{"compound": "Ti5Ta intermetallic", "space_group": "P-62m, hexagonal", "system": "+2.4% uniaxial strain along [0001], other dimensions held", "method": "PBEsol+SOC", "theoretical band gap [eV]": 0.00}